Simulation summary

SnSi$_{5}$ (P3m1, no. 156) / PBE (remark: without LO-TO splitting) / highest Γ-point phonon frequency: 478 cm^-1
ScInN$_{2}$ (R$\bar{3}$m, no. 166) / PET-OMat-S (machine-learned potential) (remark: without LO-TO splitting) / highest Γ-point phonon frequency: 545 cm^-1